Simulation summary

According to r²SCAN+rVV10, a surface As atom (bonded to 3 In, and to Hf of the adsorbate; 0.2 Å below the adsorbate-free surface's top heavy atom) beside the adsorbed product of the step Hf(NMe2)4 → Hf(NMe2)3* + NMe2* on bare, unpassivated (110) InAs (adsorbed at an areal density of 0.64/nm²) (remark: the product may have lower forms) has a minimum As–In bond length of 2.61 Å, a distance from As to its farthest bonded In neighbor of 2.72 Å and an As–Hf(ads) bond length of 2.73 Å.